compound & symmetry & case & observed & theory & remark & result \\
\hline
YCu$_2$As$_2$ & P$\bar{3}$m1, No. 164 & neutral arsenic vacancy (VAs), 30-atom cell & - & DFT-r2SCAN & - & mean radial shift ⟨Δr⟩ of the defect's first neighbours (negative if inward) 0.672 Å; maximum host-atom displacement 0.773 Å \\
MgSc$_5$N$_6$ & C2/m, No. 12 & - & - & r2SCAN+rVV10 & - & density of states N(E) averaged over approximately E$_F$ ± 0.4 eV 0.345 states/eV per atom \\
CuI$_2$O$_6$ & P2$_1$, No. 4 & - & - & DFT-PBEsol & - & maximum spin magnetic moment on a single atom 0.605 μB \\
AlPSSe3 & P1 & I substituting for S, 1 in 8 & - & DFT-HSE06 & - & a-axis length 5.926 Å; lattice parameter b 5.953 Å; unit-cell parameter c 6.204 Å; mean dopant–neighbour distance over the 2 closest atoms 2.747 Å; ΔV$_{atom}$/V$_{atom}$ 2.468 % \\
(100)-oriented Zr$_3$SiN surface & Cmcm, No. 63 & 3.4 Å film & - & DFT-PBEsol & - & work function Φ 3.19 eV \\
(001)-oriented HfTi$_4$C$_2$N$_3$ surface & C2/m, No. 12 & 14.5 Å film & - & DFT-HSE06 & doubtful: it includes the strain energy of another functional's geometry & surface energy γ 2.49 J/m² \\
Pt$_3$In & P6$_3$/mmc, No. 194 & - & - & DFT (LDA) & doubtful: it includes the strain energy of another functional's geometry & E$_f$ -0.32 eV atom⁻¹ \\
(100)-oriented monoclinic Lu$_2$O$_3$ surface & C2/m, No. 12 & 11.2 Å film & Lu2O3 (Ia-3): electron affinity = 2 eV & HISS & - & electron affinity (EA) 1.43 eV \\